Computed values

Within r²SCAN, HgMoO4 (space group C2/c) is found to have a principal EFG component Vzz at the Mo site of -6.72 ×10²¹ V/m², an asymmetry parameter η of the Mo EFG tensor of 0.98, a magnitude of the Mo quadrupole coupling constant of 3.57 MHz and a highest pure quadrupole resonance frequency of molybdenum of 0.948 MHz.
Within HSE, Cs3Np3ZrS8 (space group R-3m) is found to have a calculated Eg of 0.87 eV.
Within r²SCAN, W8Cr (space group I4/mmm) is found to have a R(450 nm) of 54 %, a R(550 nm) of 56 %, a R(633 nm) of 58 % and a R(650 nm) of 59 %.
Within r²SCAN, In2Si2O7 (space group C2/m) is found to have an energy offset between the first and second valence bands of 0.00 eV.
Within r²SCAN, LaPd2As2 (space group P4/nmm) is found to have a R(450 nm) of 46 %, a R(550 nm) of 44 %, a R(633 nm) of 41 % and a R(650 nm) of 41 %.
C3H9N9O (space group P2_1) was studied in r²SCAN+rVV10, where its calculated Eg equals 4.04 eV.
Within r²SCAN+rVV10, Y8BiSb3Te4 (space group R-3m) is found to have a Te 5p PDOS at EF (states/eV/Te atom) of 0.075.
α-Bi2O3 was studied in r²SCAN, where its density of states effective mass for electrons equals 1.4 m_0, its effective density of states at the conduction band edge at room temperature equals 4e+19 cm^-3, its energy of the next conduction band above the lowest one equals 0.10 eV, its effective mass of holes equals 1.3 m_0, its valence band DOS mass equals 2.1 m_0 and its NV (300 K) equals 7.5e+19 cm^-3.
La4Ti5O2S12 (space group Amm2) was studied in r²SCAN, where its density of states effective mass for electrons equals 2.0 m_0, its effective density of states at the conduction band edge at room temperature equals 7e+19 cm^-3, its splitting between the lowest CB and the next like-spin CB equals 0.10 eV, its energy offset to the CBM of the other spin channel equals 0.33 eV, its effective mass of holes equals 2.2 m_0 and its valence band DOS mass equals 1.6 m_0.
Within r²SCAN+rVV10, NH4AuWSe4 (space group I-4) is found to have an E_above_hull of 45 meV per atom, an atomization energy per atom of 3.69 eV per atom, a D_calc of 6.01 g/cm³ and a spin-orbit-corrected formation energy per atom of -0.313 eV per atom.
La2AgAu3Sn4 (space group P-4m2) was studied in r²SCAN, where its Drude plasma energy ħΩ_p equals 4.01 eV, its √⟨v_F²⟩ equals 5.96 ×10⁵ m/s, its ρ0 × λ equals 19.7 ×10⁻¹⁶ Ω m², its minimum plasma energy ħω_p equals 3.18 eV, its largest principal value of ωp equals 4.37 eV and its electrical resistivity times electron mean free path (ρ·λ) for transport along the best axis equals 16.8 ×10⁻¹⁶ Ω m².
Within r²SCAN+U, Sr3YMn2O8 (space group Amm2) is found to have a worst-axis ρ0λ of 971 ×10⁻¹⁶ Ω m² and a spin polarization of the current of 100 %.
Ni5SnAs (space group P4/mmm) was studied in r²SCAN, where its closest Ni–As contact distance equals 2.32 angstrom, its NN Ni–Ni separation equals 2.61 angstrom and its closest Ni–Sn contact distance equals 2.61 angstrom.
Within r²SCAN, Mn5Ga (space group Cmmm) is found to have a worst-axis ρ0λ of 27.4 ×10⁻¹⁶ Ω m².
Rh5IrPt4 (space group P4/mmm) was studied in r²SCAN, where its worst-axis ρ0λ equals 7.87 ×10⁻¹⁶ Ω m² and its spin polarization of the current equals -11 %.
Y4C7 (space group P2_1/c) was studied in r²SCAN, where its elastic stiffness constant C44 equals 53.8 GPa, its elastic stiffness constant C55 equals 65.6 GPa, its elastic stiffness constant C66 equals 67.4 GPa, its elastic stiffness constant C15 equals 3.7 GPa, its elastic stiffness constant C25 equals 11.1 GPa and its elastic stiffness constant C35 equals -5.0 GPa.
YNiAuIn (space group F-43m) was studied in r²SCAN, where its Bader volume averaged over Y sites equals 14.3 Å3, its Bader volume averaged over Ni sites equals 17.9 Å3, its Bader volume averaged over Au sites equals 24.4 Å3 and its Bader volume averaged over In sites equals 19.6 Å3.
InZrBr5 (space group C2/c) was studied in r²SCAN+rVV10, where its avg. Bader charge (In) equals 0.80 e, its avg. Bader charge (Zr) equals 2.24 e and its avg. Bader charge (Br) equals -0.61 e.
Within r²SCAN, Hf3Co2In3 (space group P-62m) is found to have an optical dielectric constant (real part, 633 nm) of 5.5 and an imaginary part of the dielectric function at 633 nm of 29.
Within r²SCAN, Cs2(NH3)H2 (space group Cm) is found to have an average volume per atom of 20.8 Å3/atom.
AsP2 (space group C2/m) was studied in r²SCAN+rVV10, where its mean interband ε″ (800–2500 nm) equals 3.7.
NaInUCl6 (space group P-31c) was studied in r²SCAN+U, where its effective mass of holes in the a–b plane equals 1.2 m_0 and its hole eff. mass (c direction) equals 2.6 m_0.
TlCeSiS4 (space group P-1) was studied in r²SCAN+rVV10, where its closest Si–S contact distance equals 2.10 angstrom, its closest Ce–S contact distance equals 2.85 angstrom and its closest Tl–S contact distance equals 3.26 angstrom.
CsRhF5 (space group Imma) was studied in r²SCAN, where its E_above_hull equals 32 meV per atom, its atomization energy per atom equals 3.69 eV per atom and its D_calc equals 4.10 g/cm³.